Simulation summary

HSE06+D3(BJ) gives O (space group C2/m) (at 1.5 GPa) (remark: doubtful) a mean electron effective mass of 1.15 m_e.

PBEsol gives B4 Mg1 (space group Pnma) ((001) plane strained biaxially by +3.6%, remaining dimensions unchanged) (remark: doubtful: the gap is so narrow that the bands may be inverted) a mean electron effective mass of 0.44 m_e.

r2SCAN predicts that BaYBS4 (space group C2/m) has a mean electron effective mass of 0.68 m_e.

r2SCAN+rVV10 gives Cl1 La1 Ni1 O6 (space group P312) (remark: not the ground state; doubtful) a mean electron effective mass of 1.25 m_e.

r2SCAN predicts that CS2 (space group Cmce) (at 3 GPa) has a mean electron effective mass of 0.97 m_e.

MS1 gives C6H6BrN (space group P21/m) (remark: doubtful) a mean electron effective mass of 4.27 m_e.

HSE06+D3 gives C4H12Cl2PtS2 (space group P21/c) (at 1 GPa) a mean electron effective mass of 1.33 m_e.

HSE06 gives Mg2 S4 Ti1 (space group P-3m1) a mean electron effective mass of 0.57 m_e.

r2SCAN+rVV10 gives C6H22N2O6P2 (space group P21/c) a mean electron effective mass of 1.64 m_e.

When unstrained Bi2Te3 (tetradymite, R-3m) is measured, the electron mass is 0.58 m_e (density-of-states). HISS predicts that rhombohedral Bi2Te3 (ε = +2.4% along [0001], all other strain components zero) has a mean electron effective mass of 0.13 m_e.

MGGAC gives Sr2OTe (space group P4/nmm) (at 4 GPa) a mean electron effective mass of 0.35 m_e.

rev-vdW-DF2 gives Hf2 O8 Si1 Ti1 (space group P2/m) (at 3 GPa) (remark: doubtful) a mean electron effective mass of 1.33 m_e.

r2SCAN gives Hg2 Se5 Sn2 Zn1 (space group I-4m2) a mean electron effective mass of 0.39 m_e.

GLLB-SC predicts that TiSnPtS6 (space group P-31c) has a mean electron effective mass of 1.27 m_e.

TASK gives CO2 phase III (at 4 GPa) a mean electron effective mass of 1.41 m_e.

HSE06+D3 gives O2 S1 (space group Aea2) (at 2 GPa) a mean electron effective mass of 2.02 m_e.

r2SCAN gives SrCu2O2 (space group I41/amd) (+2.25% uniaxial strain along [110]) a mean electron effective mass of 0.36 m_e.

AM05 predicts that Cs2 Te3 (space group Cmc21) (+2% [100] uniaxial strain) has a mean electron effective mass of 0.45 m_e.

LDA gives C7H4F2Se (space group P21/m) (at 1 GPa) a mean electron effective mass of 1.42 m_e.

BLYP gives PtF4 (space group I41md) (+0.75% uniaxial strain along [110]) (remark: doubtful: the cells may differ in a second way, such as a distortion that only some of them made, so their differences needn't come from the stated change) a mean electron effective mass of 4.47 m_e.

SCAN gives SrSnZr2O6 (space group R3) a mean electron effective mass of 2.14 m_e.

rev-vdW-DF2 gives ordered MoSe0.25Te1.75 (space group P3m1) (remark: doubtful: two programs disagree under rev-vdW-DF2) a mean electron effective mass of 0.83 m_e.

OFR2 predicts that C6H9N3S2 (space group P21) (-1.5% biaxial strain in the (001) plane) has a mean electron effective mass of 2.03 m_e.

PBEsol gives Cd5 S2 Te4 Zn1 (space group Cm) (+3% (001) biaxial strain) a mean electron effective mass of 0.06 m_e.

PBEsol predicts that Cl4 I2 K2 Sn1 (space group I4/mmm) has a mean electron effective mass of 0.34 m_e.

OFR2 gives ordered Cs0.5K0.5HCl2 (space group I422) a mean electron effective mass of 0.45 m_e.

r2SCAN predicts that Ca1 Mg1 Se4 Zn2 (space group P1) has a mean electron effective mass of 0.20 m_e.

rev-vdW-DF2 predicts that Br6 Sn1 Ti1 (space group C2/m) (remark: doubtful) has a mean electron effective mass of 0.96 m_e.

PBEsol predicts that La3 Mg2 O8 Y1 (space group Amm2) has a mean electron effective mass of 0.54 m_e.

rev-vdW-DF2 predicts that C1 Cl2 F2 (space group Fdd2) (at 3 GPa) has a mean electron effective mass of 2.26 m_e.

WC gives CaLaAgSe3 (space group P21/m) a mean electron effective mass of 0.50 m_e.

Experimentally, unstrained O1 Zn1 (P63mc) has an electron mass of 0.28 m_e (density-of-states). r2SCAN gives O1 Zn1 (space group R3m) (-3% (10-10) biaxial strain) a mean electron effective mass of 0.19 m_e.